formula & space group & method & remark & result \\
\hline
Ru₄Nb₅B & C2/m, no. 12 & r2SCAN & - & mean atomic volume 15.3 Å³/atom \\
AlInS₃ & P6₁, no. 169 & r2SCAN & - & modulus of rigidity 19 GPa; modulus of elasticity 47 GPa \\
Al₂BaSb₂O₇ & R32, no. 155 & HSE06 & - & calculated band gap Eg 4.44 eV \\
aluminium titanate & C2/c, no. 15 & r2SCAN & - & mean atomic volume 9.2 Å³/atom \\
InGe₃N₅ & P2₁, no. 4 & r2SCAN & - & mean atomic volume 12.9 Å³/atom \\
Pd₆NiSe₄ & P2₁, no. 4 & r2SCAN & - & formation energy per atom -0.26 eV per atom \\
VCs₂Se₂O₉ & Cc, no. 9 & a learned potential, on a structure that the potential relaxed and DFT didn't & - & volume of the MLFF-optimized structure without DFT optimization 17.54 Å³/atom; ΔEf with both energy and relaxation from an ML potential instead of DFT -1.605 eV per atom; MLP-predicted formation energy with respect to competing phases for a structure relaxed by the MLP only, without DFT 21 meV atom⁻¹ \\
Ni₅Si(151) surface & Cmmm, no. 65 & r2SCAN & - & workfunction 4.81 eV \\
AlV₅Ti₂ & P4/mmm, no. 123 & r2SCAN & - & energy relative to competing phases 16 meV atom⁻¹; cohesive energy of the solid 4.71 eV per atom; electronic density of states at the Fermi level N(EF) 0.29 per eV per atom \\
SnMgSb₂ & P4̄m2, no. 115 & r2SCAN+rVV10 & - & formation energy per atom -0.17 eV per atom \\
Mn₅S₈ & C2/m, no. 12 & r2SCAN+rVV10 & - & theoretical density 3.74 g/cc; energy relative to competing phases 16 meV atom⁻¹; cohesive energy of the solid 4.10 eV per atom; electronic density of states at the Fermi level N(EF) 0.28 per eV per atom \\
ZrAlMnO₅ & Cmc2₁, no. 36 & r2SCAN+U & the magnetic order is undecided & maximum on-site magnetic moment 3.28 Bohr magnetons; magnetization 0.49 T; E(lowest non-FM order) − E(FM) 0.0 meV per magnetic atom \\
V₃Fe₇O₁₆ & Cm, no. 8 & r2SCAN+U & - & magnetic moment per atom 0.81 μB/atom \\
SrLiP & Pnma, no. 62 & r2SCAN & - & K0 45 GPa \\
Ba2ZnP2 & Ibam & r2SCAN & - & calculated band gap Eg 0.93 eV \\
AgCu₂Ir & P3̄, no. 147 & r2SCAN & - & theoretical density 12.54 g/cc; energy relative to competing phases 82 meV atom⁻¹; cohesive energy of the solid 4.36 eV per atom; electronic density of states at the Fermi level N(EF) 0.49 per eV per atom \\